We ran harmonic transition-state theory on r2SCAN+rVV10//rev-vdW-DF2 on the surface reaction Ru(CO)5_ads → Ru(CO)4_ads + CO_ads on Ru(0001) with a H precoverage of 7.5 × 10¹⁴ atoms/cm² (supercell area of 1.59 nm²) (remark: the same calculation in rev-vdW-DF2 missed its lab check on clean surfaces' barriers; a ligand is bound by another atom than usual; it may split as it lands; may be too fast, as any rise to the separated fragments isn't counted) and found that its log10 of the forward rate constant in s⁻¹ (200 °C) is 10.1, its log10 of the forward rate constant in s⁻¹ (300 °C) is 10.6 and its log10 of the forward rate constant in s⁻¹ (400 °C) is 10.9.

When interstitial O near the interface of SiO2 on Si3N4 (1.4 Å into the amorphous Si3N4 from interface 2, bonded to 2 Si at charge +2, bonded to 2 Si at charge -2) is calculated with TASK (remark: one site in one model; the glass itself may hold the carrier; includes a wider rearrangement of the stack; its depth differs with its charge; the same calculation in HSE06 missed its lab check), the transition level above valence band of amorphous Si3N4 (+1/0) is 0.64 eV.

We ran r2SCAN on HSE06 geometries on the F-vacancy pair (FO–VO) in o-hafnium dioxide [Pca21, No. 29] (charge 0, spin 1/2, on the O site with 3 Hf at a mean 2.10 Å and the O site with 4 Hf at a mean 2.18 Å, about C1 symmetry, nucleus: Hf with 7 O at 2.04 to 2.27 Å, 3.49 Å from the atom with the most spin) (remark: the electron may be partly the host's own) and found that its net spin on the atom (in its Voronoi cell) is 0.007 electrons.

When the band of the O-H stretch of OH bonded to Hf (the higher in wavenumber of 2 such; one mode per cell) at the reacting site after the step Hf-O-H* + SiMe3(NMe2) → Hf-O-SiMe3* + HNMe2 (earlier: HfCl4 binds at O-H and loses Cl as HCl, then H2O replaces the grafted group's Cl with OH, releasing HCl (three times)) on (101) surface of α-cristobalite SiO2 with 4.9 Q³ silanols/nm² (1.6 nm² surface cell) is calculated with rev-vdW-DF2 (remark: another conformer than in r2SCAN+rVV10; the product may have lower forms), the mean length of the stretching bonds is 0.969 Å.

When a Ga antisite on the Sb site (GaSb) in zinc-blende gallium(III) antimonide [F-43m, No. 216] (global-minimum configuration found for each charge state) is calculated with HSE06 (remark: the spin is unsure; not checked against measurements), the transition level above valence band (0/-1) is 0.04 eV.

We ran r2SCAN ΔSCF on r2SCAN+rVV10 geometries on a surface Al atom (bonded to 5 O, and to N of the adsorbate; 1.8 Å below the adsorbate-free surface's top heavy atom) beside intact adsorbed W(NtBu)2(NMe2)2 on am-Al2O3 with a surface OH concentration of 7.2 per nm² (coverage 0.45 × 10¹⁴ cm⁻²) (remark: its lab check passed, but had no case like this; one small patch, and a learned potential made the glass; the surface is metastable, as it has a lower form; at best metastable, as a reacted form is lower) and found that its core-level Al 2p3/2 binding-energy shift (relative to the substrate's own line) is 0.22 eV, its initial-state part of the Al 2p3/2 shift (relative to the substrate's own line) is 0.34 eV and its final-state (screening) part of the Al 2p3/2 shift (relative to the substrate's own line) is -0.12 eV.

When gaseous Nb(tBu)Cl4 (name: (tert-butyl)tetrachloroniobium) is calculated with ωB97X-D3(BJ), the Nb-C distance (center to ligand) is 2.138 Å, the shortest Nb-Cl distance (center to ligand) is 2.268 Å, the longest Nb-Cl distance (center to ligand) is 2.311 Å, the smallest C-Nb-Cl angle is 93 degrees, the largest C-Nb-Cl angle is 118 degrees and the smallest Cl-Nb-Cl angle is 87 degrees.

When the reaction Mo(N(CH3)2)4* → Mo(CH3NCH2)(N(CH3)2)3* + H* on Si-terminated tetragonal MoSi2(112) precovered with 6.1 Cl per nm² (1.65 nm² cell) is calculated with rev-vdW-DF2 (remark: this method missed its lab check on clean surfaces' barriers; the surface itself rearranges; includes a transfer of charge that depends on the cell, and is probably overstated; the layer rearranges into a higher form than its reference, and a lower one may exist; the search may have missed a lower arrangement of the layer; may include a further rebuilding of the surface), the activation barrier from the adsorbed reactant is 1.18 eV.

When the reaction Ti(N(CH3)2)3(Cp)* → Ti(N(CH3)2)2(Cp)* + N(CH3)2* on Si-terminated C54-TiSi2(111) precovered with 8.8 Cl per nm² (supercell area of 1.82 nm²) is calculated with harmonic transition-state theory on r2SCAN+rVV10//rev-vdW-DF2 (remark: the same calculation in rev-vdW-DF2 missed its lab check on clean surfaces' barriers; the surface itself rearranges; counts from the reactant's rearranged layer; the top may be too high, as its layer is in a higher form than the reactant's; may include a further rebuilding of the surface; any barrier to entering the layer is left out; may be too fast, as any rise to the separated fragments isn't counted), the log10 of the reaction probability per collision from the gas (300 °C, if the layer doesn't block it) is -9.9.

When one impact of a neutral 15 eV Ar atom on silicon (100) (clean p(2×2) buckled-dimer starting surface, added chlorine coverage 10.2 nm⁻²) (incident along the surface normal, aim point 0.1 Å from the topmost Si, trajectory 1.85 Å from Cl (1.0 Å above the top) and 0.10 Å from a top Si, T = 0 K, depth measured down from the topmost host atom (negative above)) is calculated with r2SCAN molecular dynamics (remark: one trajectory, not a mean), the distance from the projectile to its nearest atom (at 70.7 fs) is 2.70 Å, the distance from the projectile to its nearest atom (at 94.7 fs) is 3.35 Å and the distance from the projectile to its nearest atom (at 118.7 fs) is 4.28 Å.

We ran r²SCAN on an O atom (bonded to 4 Zn; 3.63 Å from the defect) at interstitial H (charge +1; as a hydroxyl; nearest metals Zn at 2.3 Å, Zn at 2.4 Å, Zn at 2.5 Å, Zn at 2.6 Å and Zn at 3.1 Å) in amorphous indium-zinc oxide (1:5 In:Zn) (remark: such values missed their lab check; a learned potential made the glass) and found that its quadrupole coupling C_Q of ¹⁷O is -2.08 MHz and its field-gradient asymmetry η is 0.41.

We ran HSE06 on a Ga-site vacancy close to the interface of SiO2 on the polar Al0.25Ga0.75N faces (5.8 Å into the Al0.25Ga0.75N from interface 1, the metal face, (0001), of Al0.25Ga0.75N against SiO2, at a site bonded to 4 N, Fermi level at the VBM of Al0.25Ga0.75N, against α-Ga) (remark: one site in one model; the defect moves or rebonds away from this site; a hybrid's energy for a metal is a doubtful reference; not checked against measurements) and found that its formation energy (charge +2) is 6.04 eV.

When a Ga atom (neighbours O at 1.82, 1.83 and 1.88 Å; H at 1.63 Å; nearest metal Ga at 3.03 Å; 1.63 Å from the defect) at an O vacancy holding one H (charge -1; as H on metal; the missing O was bonded to 1 Ga and 2 Zn; nearest metals Ga at 1.7 Å, Zn at 2.0 Å, Zn at 2.3 Å, Zn at 2.8 Å and Ga at 3.6 Å) in amorphous gallium-zinc oxide (1:1 Ga:Zn) is calculated with LAK on r2SCAN geometries (remark: such values missed their lab check; a learned potential made the glass; it may ionize in a larger cell; metals trap two of the electrons; the sign means little, as η is near 1), the quadrupole coupling C_Q of ⁷¹Ga is -9.1 MHz and the field-gradient asymmetry η is 0.99.

We ran PBEsol on Zn at the Ir/TiN coincidence phase boundary with (111) planes facing each other and N-terminated TiN (one solute atom per 1.02 nm², with TiN strained 0.8% and 0.8% to fit a 16:13 surface-cell match at 13.9° rotation) (remark: the same calculation in r2SCAN missed its lab check; an idealized interface, with no sites tried inside the TiN) and found that its Rice-Wang change in the work of separation per solute atom (negative if embrittling) (solute on the TiN fracture surface) is 0.49 eV.

We ran transition-state theory with Eckart tunneling on r2SCAN-D4//ωB97X-D3(BJ) on the gas-phase abstraction Sc(Me-amd)Cp2 + CH3 → Sc(CH3NC(CH2)NCH3)Cp2 + CH4 (Me-amd: N,N'-dimethylacetamidinate) (remark: not checked against measurements) and found that its log10 of the rate constant in cm³ molecule⁻¹ s⁻¹ (100 °C, high-pressure limit) is -17.2, its log10 of the rate constant in cm³ molecule⁻¹ s⁻¹ (200 °C, high-pressure limit) is -16.7, its log10 of the rate constant in cm³ molecule⁻¹ s⁻¹ (300 °C, high-pressure limit) is -16.2 and its log10 of the rate constant in cm³ molecule⁻¹ s⁻¹ (400 °C, high-pressure limit) is -15.9.

We ran RPBE//rev-vdW-DF2 on SiH2I2* → SiHI2* + H* over RuSi(110) in the CsCl structure type, Ru/Si-terminated, carrying 2.1 TMM/nm² (0.97 nm² cell, tmm: trimethylenemethane) (remark: not checked against measurements; the surface itself rearranges; the layer rearranges into a higher form than its reference, and a lower one may exist; it may split as it lands) and found that its reaction energy (each species adsorbed separately) is -1.11 eV.